First-principles data

Q: What does r2SCAN on HSE06 geometries give for Na on Mg's site next to a vacancy of O in MgO in Fm-3m (charge 0, spin 1/2, about C4v symmetry)?
A: The integrated spin density summed over all Mg sites is 0.66 electrons, the integrated spin density summed over all Na sites is 0.10 electrons and the integrated spin density summed over all O sites is 0.24 electrons.